We ran r²SCAN on a (100)-oriented surface of Hf2ZrAs [No. 63] and found that its γ_surf is 2.00 J/m2. We ran r²SCAN on the (01-13) surface of VMoC [P3m1] and found that its γ_surf is 2.93 J/m2.